DFT results

- AlPtNb6 in Pm-3, neutral platinum on the niobium site (Pt_Nb), 32-atom cell: r2SCAN meta-GGA average outward displacement of the defect's nearest neighbors -0.010 Å, maximum change in position of a host atom 0.073 Å
- CuAg2O in C2/m: MACE-MPA-0 (machine-learned potential) bulk modulus K 94 GPa